Computed values

self-trapped-hole peroxide state (q = +2) in a-In-Ga-Zn-O with In:Ga:Zn = 3:2:1, on atoms within a few Å of an O site at the top of the valence band, originally bonded to Ga at 1.80 Å, Zn at 2.03 Å, In at 2.11 Å, Fermi level at the conduction band minimum, against the perfect film
functional: r²SCAN
remark: a learned potential made the glass; not checked against measurements, and a related check on crystals missed; one site in one model; the holes would rather be in the valence band
E_form, charge state +2: 2.99 eV

BHN(CH3)2 adsorbate on Mo(111)
functional: RPBE//rev-vdW-DF2
remark: the same calculation in rev-vdW-DF2 missed its lab check
E_f (vs. BH3(g), NH3(g), CH4(g), H2(g)): 0.12 eV

F on O's site in amorphous InGaZnO4 of low density (4.75 g/cm³), at an O site originally bonded to Ga at 1.84 Å, Ga at 2.02 Å, In at 2.25 Å, Zn at 2.35 Å, Fermi level at the conduction band minimum, against ½F2 and ½O2
functional: HISS
remark: a learned potential made the glass; not checked against measurements; one site in one model; includes a lasting rearrangement of the glass
E_form, charge state -1: 0.21 eV

nitrogen incorporated in place of oxygen in an amorphous oxide of In, Ga and Zn in the atomic ratio 2:1:2, O site, original bond lengths 1.82 Å (Ga) and 2.17, 2.27, 2.31 Å (In), Fermi energy at the CBM, relative to ½N2 and ½O2
functional: HISS
remark: a learned potential made the glass; not checked against measurements, and a related check on crystals missed; a single hole may be bound too weakly; one site in one model
E_form, charge state 0: 4.95 eV

(O2)_i in a-Ga2O3, site: beside a void, form at q = 0: triplet O2, metal bonds: none on either O, E_C − E_F = 0 eV, reference: O2(g)
functional: HISS
remark: a learned potential made the glass; not checked against measurements, and a related check on crystals missed; without dispersion; one site in one model
E_form, charge state 0: 0.91 eV
E_form, charge state -1: -1.03 eV
E_form, charge state -2: -2.49 eV

CH3C(CH)C(CH)CH3 adsorbate on Ru(10-11)
functional: rev-vdW-DF2
remark: this method missed its lab check
E_f (vs. CH4(g), H2(g)): 3.40 eV

Si-terminated PtSi(011) slab (axes b < a < c) carrying adsorbed CHCCHCHCC
functional: r2SCAN+rVV10//rev-vdW-DF2
remark: the same calculation in rev-vdW-DF2 missed its lab check
E_f (vs. CH4(g), H2(g)): 9.20 eV

N on O's site in amorphous Ga-Zn oxide (Ga:Zn = 1:1), at an O site originally bonded to Ga at 1.84 Å, Ga at 1.89 Å, Zn at 1.91 Å, Fermi level at the conduction band minimum, against ½N2 and ½O2
functional: DD-PBE0
remark: a learned potential made the glass; not checked against measurements, and a related check on crystals missed; a single hole may be bound too weakly; one site in one model
E_form, charge state 0: 4.29 eV

Mo(HN(CH3)2)(N(CH3)2)2(NH2) adsorbed on Mo/N-terminated β-Mo2N(001)
functional: optB88-vdW//rev-vdW-DF2
remark: the same calculation in rev-vdW-DF2 missed its lab check
ΔE_f [Mo(s), CH4(g), NH3(g), H2(g) reference]: 1.67 eV

an N vacancy near the interface of Si4O5N2 on Si(001), 0.4 Å into the amorphous Si4O5N2 from interface 1, at a site bonded to 3 Si, Fermi level at the VBM of Si, against N2 molecules
functional: HISS
remark: one site in one model; not checked against measurements
E_form(q = 0): 4.34 eV
E_form(q = -1): 5.81 eV

CH3CH2C surface species on an Al3Ti(110) slab with aluminum termination
functional: r2SCAN+rVV10//rev-vdW-DF2
remark: the same calculation in rev-vdW-DF2 missed its lab check
E_f (vs. CH4(g), H2(g)): 2.79 eV

cyclo[CH(SiI)CHCHCHCH] adsorbed on Si-terminated CoSi2(111)
functional: optB88-vdW//rev-vdW-DF2
remark: the same calculation in rev-vdW-DF2 missed its lab check
E_f (vs. HI(g), SiH4(g), CH4(g), H2(g)): 3.92 eV

NH2 adsorbed on the Ir(111) surface with 1.9 preadsorbed acetylacetonate ligands per nm², 1.61 nm² cell, acac: acetylacetonate
functional: RPBE//rev-vdW-DF2
remark: the same calculation in rev-vdW-DF2 missed its lab check on clean surfaces
E_f (vs. NH3(g), H2(g)): 0.17 eV

N2 as a molecular interstitial in an amorphous oxide with cation composition In:Zn = 5:1, at a site beside a void where it rests at charge 0 as an N2 molecule, with N bonded to In at 2.53 Å, and N bonded to In at 2.57 Å, Fermi level at the conduction band minimum, against N2 gas
functional: HSE
remark: a learned potential made the glass; not checked against measurements; without dispersion; one site in one model; includes a lasting rearrangement of the glass
E_form, charge state 0: 1.43 eV

an interstitial N2 molecule in amorphous In-Ga-Zn oxide (In:Ga:Zn = 4:1:1), at a site beside a void where it rests at charge 0 as an N2 molecule, with N bonded to In at 2.43 Å, and N bonded to no metal, Fermi level at the conduction band minimum, against N2 gas
functional: HISS
remark: a learned potential made the glass; not checked against measurements; without dispersion; one site in one model
E_form, charge state 0: 1.03 eV

amorphous indium gallium zinc oxide (In:Ga:Zn = 1:1:2 in atomic ratio) with interstitial chlorine, relative to ½Cl2 with E_F at the conduction band minimum, for a site whose q = -1 configuration is chloride, Cl bridging two Zn atoms at 2.31 and 2.62 Å
functional: HISS
remark: a learned potential made the glass; not checked against measurements; one site in one model
E_form, charge state -1: -1.50 eV

an O vacancy near the interface of Al2O3 on GaN(0001), 1.1 Å into the amorphous Al2O3 from interface 1, the Ga face, (0001), of GaN against Al2O3, at a site bonded to 2 Al + 1 Ga, Fermi level at the VBM of GaN, against O2 molecules
functional: HSE
remark: one site in one model; not checked against measurements
E_form(q = 0): 5.74 eV

chlorine incorporated in place of oxygen in an amorphous oxide of In, Ga and Zn in the atomic ratio 4:2:3, site: O, original coordination: 3 In (2.07, 2.10, 2.17 Å), Fermi level: CBM, reference states: ½Cl2 and ½O2
functional: r²SCAN
remark: a learned potential made the glass; not checked against measurements; one site in one model; the ion has left its site, so it's more like an interstitial near a neutral vacancy; in a larger cell the conduction band may take its electrons
E_form, charge state -1: 2.74 eV

near-interfacial H_i defect in an a-SiO2/a-InGaZnO4 stack, on the a-SiO2 side, 4.1 Å from interface 2, bonds: 1 O at charge +1, 1 Si at charge -1, Fermi level at the valence band maximum of a-InGaZnO4, chemical potential from H2 molecules
functional: HSE
remark: one site in one model; not checked against measurements
E_form(q = +1): -2.40 eV
E_form(q = 0): 2.30 eV

CH3C(CH2)O adsorbate on Cu(111)
functional: r2SCAN+rVV10//rev-vdW-DF2
remark: the same calculation in rev-vdW-DF2 missed its lab check
formation energy (gas-phase references: CH4, H2O, H2): 2.91 eV

TiCp(NH)Cl3 adsorbed on N/Ti-terminated TiN(100)
functional: r2SCAN+rVV10//rev-vdW-DF2
remark: the same calculation in rev-vdW-DF2 missed its lab check
formation energy (reference states: Ti(s), CH4(g), HCl(g), NH3(g), H2(g)): -2.03 eV

Hf(NH)Br adsorbed on Hf/N-terminated HfN(100)
functional: RPBE//rev-vdW-DF2
remark: the same calculation in rev-vdW-DF2 missed its lab check; the program warned about an electronic state
ΔE_f [Hf(s), HBr(g), NH3(g), H2(g) reference]: -2.52 eV

Al(N(CH3)2)2Cp adsorbed on Al-terminated θ-CuAl2(001)
functional: optB88-vdW//rev-vdW-DF2
remark: the same calculation in rev-vdW-DF2 missed its lab check
E_form vs. Al(N(CH3)2)2Cp(g): -2.74 eV
ΔE_f [Al(s), CH4(g), NH3(g), H2(g) reference]: 6.18 eV

fluorine incorporated in place of oxygen in an amorphous In-Ga-O network (In-to-Ga ratio of 2 to 1), on a fourfold O site with Ga (1.92, 1.93 Å) and In (2.12, 2.17 Å) neighbors in the pristine host, Fermi energy at the conduction band edge, with respect to ½F2 and ½O2
functional: r²SCAN
remark: a learned potential made the glass; not checked against measurements; one site in one model
E_form, charge state +1: -0.91 eV
E_form, charge state -1: 2.68 eV